DFT results

Formula & Space group & System & Method & Remark & Result \\
\hline
TiTe2 (titanium ditelluride) & - & 2D sheet & r2SCAN+D3(BJ) & - & density of states within about 0.2 eV of the Fermi level 0.387 states/eV per atom \\
ordered PbHf0.5Ti0.5O3 & P4mm, tetragonal & at 10 GPa & PBE & - & lattice constant a 3.980 Å; lattice constant c 8.102 Å; density 9.535 g/cm³; mean distance to the nearest neighbour 2.073 Å; shortest distance from Hf to its first shell of neighbours 1.976 Å; longest distance from Hf to its first shell of neighbours 2.017 Å \\
GaIn2P2As & P3m1, trigonal & - & HSE06+D3(BJ) & - & theoretical smallest direct gap 1.248 eV \\
SnSiC2 & P63mc & +3% shear strain between [1-100] and [0001] & PBE & - & theoretical smallest direct gap 2.071 eV \\
ordered Ba0.5Ca0.5AuSi & Pmm2, orthorhombic & - & PBE & - & density of states within about 0.2 eV of the Fermi level 0.581 states/eV per atom \\
ordered ZnS0.5Se0.5 & P3m1, trigonal & - & PBE & - & density 4.587 g/cm³; mean distance to the nearest neighbour 2.391 Å; lattice constant a 3.948 Å; lattice constant c 6.484 Å; mean distance from the Zn site to its 4 nearest neighbours 2.423 Å \\
NiPdGeSi & P2_1/m, monoclinic & (001)-plane biaxial strain: +4.5%, cell clamped out of plane & CHGNet 0.3.0 (machine-learned potential) & doubtful: it relaxed to a cell whose proportions differ from the given one's by over 8% & energy relative to the unstrained cell 39.82 meV/atom; mean in-plane stress, positive in tension 8.708 GPa \\
InB5As6 & Amm2, orthorhombic & - & r2SCAN+rVV10 & - & theoretical band gap 0.00 eV \\
CuInO2 (copper indium oxide) & P3m1, trigonal & - & PBEsol & - & formation energy -0.91 eV per atom \\
NbTiO4 & I-4m2, tetragonal & under uniaxial strain of +1.6% in the [110] direction & TPSS & - & net magnetic moment 0.11 μB per atom \\
In2SeS & - & sheet, -1.2% biaxial strain in its plane & PBEsol & doubtful & electron affinity 4.41 eV \\
Al3Ga2InN6 & Cm, monoclinic & under uniaxial strain of +0.5% in the [001] direction & PBEsol & - & hole mass (harmonic mean over directions) 0.688 m_e; energy relative to the unstrained cell 0.261 meV/atom; uniaxial stress, positive in tension 1.566 GPa \\
ordered Sc0.75Al0.25N & C2/m, monoclinic & +6.75% shear, axes [100] and [010] & PBE & doubtful: the gap is so narrow that the bands may be inverted & mean electron effective mass 0.31 electron masses \\
ordered W0.5Mo0.5 & R3, rhombohedral & biaxial ε_∥ = -3.6%, (10-10) plane & MACE-MPA-0 (machine-learned potential) & - & volume 15.7 Å³ per atom \\
ZrWN2 & P-3m1 & - & PET-OMat-S (machine-learned potential) & - & elastic constant C44 231.2 GPa \\
SiSe2 (silicon diselenide) & - & 2D sheet & PBE & - & mean distance to the nearest neighbour 2.485 Å; height between the outermost atoms 2.877 Å; lattice constant a 3.510 Å; mean distance from the Si site to its 6 nearest neighbours 2.485 Å \\